First-principles data

r2SCAN predicts that Ni5Be (Cmmm) has a density of 8.35 g/cc, a formation energy with respect to competing phases of 57 meV atom⁻¹, an atomisation energy per atom of 4.61 eV/atom and a density of states at the Fermi level of 0.87 per eV per atom.

PBEsol predicts that TiC/HfO$_2$ (1.8 nm)/SiO$_2$ (0.7 nm) gate stack with 3 vacancies in the oxygen plane, 4 vacancies in the contact plane and 4 N in the second plane has a work of separation of 10.5 J/m^2.

r2SCAN predicts that the (001) face of LaOsGe (P4/nmm) has a γ$_{surf}$ of 0.42 J/m^2.

r2SCAN predicts that the (001) face of CaPtAl$_4$Si$_2$ (P4/mmm) has a γ$_{surf}$ of 0.74 J/m^2.

r2SCAN gives V3Zn2Ga2Al5 (P4mm) a magnetic moment per atom of 0.00 μB per atom.

PBE predicts that the (111) surface of Ni2P (Fm-3m) (no spin) has a γ$_{surf}$ of 1.11 J/m^2.

RPBE gives the (111) surface of UAl2 (Fd-3m) a ΔE_OH* (RPBE) of -1.33 eV, a DFT (RPBE) adsorption energy for Cl* of -1.84 eV and a RPBE ΔΔE_ads (Cl − OH) of -0.51 eV.

r2SCAN predicts that the (001) face of YZr$_2$Ta$_3$W$_4$ (P4/mmm) has a γ$_{surf}$ of 1.18 J/m^2.